Simulation summary

We ran r2SCAN+D3(BJ) on As substituting for O (6-fold site) in CaCd₂Cs₂O₄ (C2/m) (substituted fraction x = 1/12) and found that its substitution energy is 4.29 eV.
When Ca₅GeZn₄ (P4/mmm) is calculated with r2SCAN+SOC, the calculated band gap is 0.00 eV.
When the (010) surface of BaScCuSe3 (P21/m) (6.0 Å film) is calculated with HSE, the electron affinity is 3.09 eV.
When a neutral N-on-Ga antisite in GaNRuSr₂ (P4/mmm) (30-atom cell, chemical potentials of the pure elements) is calculated with GGA-PBEsol (remark: doubtful), the formation energy is 1.85 eV.